First-principles data

At the RS-DDH level, Sc$_2$SnGeO$_7$ in Cm, no. 8 shows a calculated band gap of 6.33 eV. According to HISS, Ag$_3$NiIn$_2$ in Pm, no. 6 (remark: doubtful: it relaxed to a cell whose proportions differ from the given one's by over 8%) has a density of states within about 0.4 eV of the Fermi level of 0.260 states/eV per atom. At the LDA level, GaN (gallium(III) nitride) in P6$_3$/mmc, no. 194 (remark: doubtful: it includes the strain energy of another functional's geometry) shows an energy relative to the wurtzite structure of 585.9 meV/atom. According to HISS, La4AsPBr4 in C2/m has a calculated band gap of 0.00 eV. According to BLYP, rock-salt SnTe in Fm-3m (+3% uniaxial strain along [110], other dimensions held) has an energy relative to the unstrained cell of 5.930 meV/atom and a uniaxial stress, positive in tension of 1.711 GPa. At the EAM (force field) level, Ta5Pt in C2/m (-0.75% biaxial strain in the (100) plane) shows a volume of 17.7 Å³/atom. According to PET-OMat-S (machine-learned potential), Ni$_2$CuGa$_3$ in P-3m1, no. 164 (fixed Ni$_2$CuAl$_3$ cell) (remark: without LO-TO splitting) has a highest zone-center phonon of 229 cm-1. At the PBEsol level, KLiZnSe$_2$ in I-4m2, no. 119 shows a static dielectric constant of 11.3. At the HSE06 level, Sn$_4$GeTe$_5$ in I4, no. 79 (sheared by +3.38% between the [100] and [001] axes) shows a calculated band gap of 0.42 eV. According to PET-OMAD-S (machine-learned potential), CdZn$_4$S$_3$Te$_2$ in R3m, no. 160 (+0.75% equibiaxial strain in (11-20)) (remark: without LO-TO splitting) has a highest zone-center phonon of 321 cm-1. According to PBEsol, Mn4Al3Ge in P4/mmm (remark: without LO-TO splitting) has a highest zone-center phonon of 350 cm-1. According to PBEsol, NbVF$_6$ in I4/mmm, no. 139 has a formation energy of -2.79 eV/atom. According to r2SCAN, LaCu in R-3m has a formation energy of -0.12 eV/atom. At the PET-OMat-S (machine-learned potential) level, LiTlC in F-43m shows a shear modulus (Hill average) of 53.12 GPa, a Young's modulus (Hill average) of 127.5 GPa, an elastic constant C11 of 173.9 GPa, an elastic constant C12 of 19.56 GPa, an elastic constant C44 of 41.20 GPa and a Poisson's ratio (Hill average) of 0.201. At the r2SCAN level, Cu$_2$SnSb in R-3m, no. 166 shows a formation energy of 0.22 eV/atom. At the WC level, RhPt$_5$ in P4/mmm, no. 123 shows a calculated band gap of 0.00 eV.